At the r²SCANh level, CaZn<sub>3</sub>S<sub>4</sub> [P-43m] shows a calculated energy band gap of 3.25 eV.

According to r²SCAN+rVV10, Mo<sub>5</sub>O<sub>14</sub>Cl<sub>2</sub> [Pc] has a ΔE<sub>f</sub> of -1.98 eV per atom.